Within TM, V(Hf)[0] (next to 2 Hf and 7 Ir) in Cu1 Hf4 Ir3 (#25) (pure-element reservoirs, 32-atom supercell) (remark: doubtful: it includes the strain energy of another functional's geometry) is found to have a formation enthalpy of 4.7 eV.
A neutral Sb vacancy (site 3 of 7) in In4Ga4PSb7 (Pm) (32-atom cell, from the pure elements) was studied in DFT-HSE06 (remark: doubtful: it includes the strain energy of another functional's geometry), where its formation enthalpy equals 2.6 eV.
Within BEEF-vdW, O(i)[0] in Cu8 Pt1 (#139) (pure-element reservoirs, 27-atom supercell) (remark: doubtful: it includes the strain energy of another functional's geometry) is found to have a formation enthalpy of 0.9 eV.
V(O)[0] (site 4 of 6) in ordered Mg1.5Cd0.5SnO3 (#6) (pure-element reservoirs, 24-atom supercell) was studied in rVV10, where its formation enthalpy equals 5.1 eV.
V(Nb)[0] in Br2 Cs2 I4 Nb1 (#139) (pure-element reservoirs, 36-atom supercell) was studied in PET-OMAD-S (machine-learned potential), where its formation enthalpy equals 3.7 eV.
H(i)[0] in Pt1 Ta8 (#139) (27-atom supercell, Ta-rich conditions) was studied in MACE-MPA-0 (machine-learned potential), where its formation enthalpy equals -0.3 eV.
Within r²SCAN-L, V(Zr)[0] in S3 Tl2 Zr1 (#11) (pure-element reservoirs, 24-atom supercell) (remark: doubtful: it includes the strain energy of another functional's geometry) is found to have a formation enthalpy of 7.9 eV.
V(Cd)[0] (next to 3 S and 1 Se) in Cd3 Mg3 S5 Se1 (#6) (pure-element reservoirs, 24-atom supercell) was studied in DFT (LDA) (remark: doubtful: it includes the strain energy of another functional's geometry), where its formation enthalpy equals 4.1 eV.
A neutral Si-on-Ge antisite in Si4C3Ge (Pm) (32-atom cell, from the pure elements) was studied in PET-MAD-S 1.6 (machine-learned potential), where its formation enthalpy equals -0.3 eV.
Within PET-OMat-S (machine-learned potential), Mo(Ta)[0] (site 2 of 8) in Mo5 Ta11 (#6) (32-atom supercell, Ta-rich conditions) is found to have a formation enthalpy of -0.1 eV.
Sb(Nb)[0] (11-fold site) in Ge2 Nb5 Sb1 (#140) (pure-element reservoirs, 32-atom supercell) was studied in DFT-r2SCAN, where its formation enthalpy equals 2.6 eV.
V(O)[0] in As1 O6 Sr2 Y1 (#148) (pure-element reservoirs, 30-atom supercell) was studied in r²SCAN+D3(BJ), where its formation enthalpy equals 4.8 eV.
Within DFT-HSE06, V(Ge)[0] (site 2 of 4) in Ge4 La2 Pd1 Rh1 (#6) (pure-element reservoirs, 32-atom supercell) (remark: doubtful: it includes the strain energy of another functional's geometry) is found to have a formation enthalpy of 2.0 eV.
A neutral In vacancy (site 3 of 3) in Pd4AuIn3 (P4/mmm) (32-atom cell, from the pure elements) was studied in r²SCAN+SOC (remark: doubtful: it includes the strain energy of another functional's geometry), where its formation enthalpy equals 1.3 eV.
Within PET-OMat-S (machine-learned potential), a neutral Ge-on-Ir antisite (site 2 of 3) in Y2Ir4GeSi3 (P-4m2) (30-atom cell, from the pure elements) is found to have a formation enthalpy of 2.2 eV.
Within HSE06+D3(BJ), V(Se)[0] (site 5 of 7) in ordered Hf0.5Zr0.5S0.25Se1.75 (#156) (pure-element reservoirs, 48-atom supercell) (remark: doubtful: it includes the strain energy of another functional's geometry) is found to have a formation enthalpy of 4.6 eV.
Within DFT-HSE06, a neutral In-on-Sr antisite in Sr2Pt4Zn3In (P-4m2) (30-atom cell, from the pure elements) (remark: doubtful: it includes the strain energy of another functional's geometry) is found to have a formation enthalpy of 2.0 eV.
Within PET-OMat-S (machine-learned potential), Sb(Te)[0] (site 1 of 5) in Ge3 Sb1 Te5 Tl1 (#8) (pure-element reservoirs, 30-atom supercell) is found to have a formation enthalpy of 0.7 eV.
A neutral La vacancy (next to 14 Ga and 2 Mg) in Mg2La3Ga9 (C2/m) (28-atom cell, from the pure elements) was studied in DFT-HSE06 (remark: doubtful: it includes the strain energy of another functional's geometry), where its formation enthalpy equals 3.1 eV.
Within DFT-r2SCAN, a neutral Y vacancy in YCo2Si2 (I4/mmm) (25-atom cell, from the pure elements) is found to have a formation enthalpy of 4.8 eV.
A neutral Sb vacancy (3-fold site) in Sb4Se3 (R-3m) (28-atom cell, Sb-rich) was studied in OFR2 (remark: doubtful: it includes the strain energy of another functional's geometry), where its formation enthalpy equals 1.7 eV.
Within BEEF-vdW, a neutral Al vacancy (next to 6 Al, 2 Mo, 2 Nb and 2 Ti) in TiNbMoAl5 (P4/mmm) (32-atom cell, from the pure elements) is found to have a formation enthalpy of 2.0 eV.
Ca(i)[0] in Br4 Ca1 Sn1 (#12) (pure-element reservoirs, 36-atom supercell) was studied in DFT (LDA), where its formation enthalpy equals -1.5 eV.
A neutral Ti-on-Ni antisite (8-fold site) in TiNi2Te3 (P21/m) (24-atom cell, from the pure elements) was studied in rVV10, where its formation enthalpy equals -0.9 eV.